crystal  symmetry  functional  real part of the dielectric function at 633 nm  imaginary relative permittivity (2nk) at 633 nm
Au2 Sb1 Sc5  No. 140  r2SCAN  -1.4  14